DFT results

r²SCAN+rVV10 gives a (10-1)-oriented surface of BiIn2GaS6 (P21/m, No. 11) (top layer S (out of InS), then In (out of InS) and S, from the bulk band edges) an E_vac − E_VBM of 6.47 eV.
r2SCAN gives the (110) surface of V8Zn (I4/mmm) (ending in 3 V over 3 V and, on the other side, ending in V2Zn over 3 V) an average surface energy of 2.25 J m⁻² and a half the trace of the mean surface stress tensor (tensile positive) of 0.4 N/m.
HSE06 gives a random solid solution of Si0.071Sn0.929O2 (P42/mnm, No. 136) a theoretical band gap Eg of 2.85 eV.
HSE06 predicts that AsS2 (C2/m) has a theoretical monolayer bandgap Eg of 1.86 eV.
HSE06 predicts that Si on Ga's site in ZnGa2Se4 (P-42m) has a (1+/0) defect level above the top of the valence band of 2.15 eV and a donor ionization energy (1+/0) of 0.02 eV.
r2SCAN gives a random solid solution of CaRh0.5Ru0.5O3 (Pnma, No. 62) a formation enthalpy of -2.01 eV/atom.
HSE06 gives a (010)-oriented surface of X1-gadolinium oxyorthosilicate (top layer O, then GdO, from the bulk band edges) a CBM depth below vacuum of 1.03 eV.
r²SCAN+rVV10 with HSE06 band edges gives V(S) in Ge2S3 (Pnma, No. 62) (Wyckoff position 4c at (0.27, 0.25, 0.71), growth conditions giving the defect its lowest formation energy) (remark: further charges may be stable) a formation energy in the +2 charge state with the Fermi level at the valence band maximum of 0.83 eV and a formation energy in the 0 charge state with the Fermi level at the valence band maximum of 0.97 eV.
r2SCAN gives a (10-1)-oriented surface of Sr6Si2O (P21/c, No. 14) (top layer Sr, then Sr and Sr) an outward displacement of the outermost Sr atoms relative to the slab centre of 0.01 angstrom.
r2SCAN gives a (101)-oriented surface of BaSr2GaO4F (I4/mcm, No. 140) (top layer a half-occupied layer of O2F, then Sr, from the bulk band edges) an E_vac − E_VBM of 5.53 eV.
r2SCAN gives a (0001)-oriented surface of SrCa2V2O8 (R-3, No. 148) (top layer Ca, then 3 O) a surface formation energy of 0.79 J m⁻².
r²SCAN+U gives neutral V(Fe) in FeTi2O2(PO4)2 (P21/c, No. 14) (iron chemical potential at its upper limit) a defect formation enthalpy ΔHf of 2.71 eV.
HSE06 predicts that F on Se's site in KCu2NbSe4 (Ama2) (site 4b at 0.25 0.29 0.49) has a (1+/0) defect level above the top of the valence band of 1.33 eV, a donor ionization energy (1+/0) of 0.88 eV, an acceptor ionization energy (0/1−) of 2.09 eV and a (0/1−) defect level below the bottom of the conduction band of 0.12 eV.
r²SCAN+U predicts that neutral V(Mn) in Ca2MnGaO5 (Ima2, No. 46) (manganese chemical potential at its upper limit) has a defect formation enthalpy ΔHf of 4.29 eV.
r²SCAN with HSE06 band edges predicts that Sr2MgWO6 (strontium magnesium tungstate) (I4/m, No. 87) (remark: only lower bounds) has a p-type limit of EF − EV of 1.46 eV and an n-type pinning energy below the conduction band minimum of -0.15 eV.
r²SCAN+rVV10 with HSE06 band edges predicts that F(Te) in CuInTe2 (copper indium telluride) (I-42d, No. 122) (in the growth environment that most promotes this defect) has a formation energy in the +1 charge state with the Fermi level at the valence band maximum of 1.32 eV, a formation energy in the 0 charge state with the Fermi level at the valence band maximum of 2.09 eV, a formation energy in the -1 charge state with the Fermi level at the valence band maximum of 2.53 eV, a formation energy in the -2 charge state with the Fermi level at the valence band maximum of 3.84 eV and a formation energy in the -3 charge state with the Fermi level at the valence band maximum of 4.94 eV.